DFT results

* MgBe2O3 (Cmc21, No. 36): r2SCAN heat of formation -2.92 eV/atom
* LiScCl3 (P-1): a test of r2SCAN's magnetic order (no splitting calculated) mean altermagnetic spin-splitting energy calculated with the HSE06 hybrid functional 0.000 eV
* manganese(IV) fluoride (Fdd2, No. 43): r2SCAN+rVV10 net magnetization 0.60 μ_B/atom
* ordered Cd2I2.5Cl0.5 (P3m1, No. 156): r2SCAN+rVV10 atomic volume 34.4 Å³/atom
* pentalithium gallate (P-42m, No. 111): r2SCANh theoretical direct band gap 5.57 eV, mass density 3.12 g/cm³, energy relative to the most stable decomposition products 123 meV/atom
* SrSc2Ac2O7 (I4/mmm): PBE heat of formation -3.32 eV/atom
* GdWO4Cl (C2/m, No. 12): r2SCAN+rVV10 atomic volume 17.7 Å³/atom
* NiMnSiO5 (C2/c, No. 15): r2SCAN+U net magnetization 0.12 μ_B/atom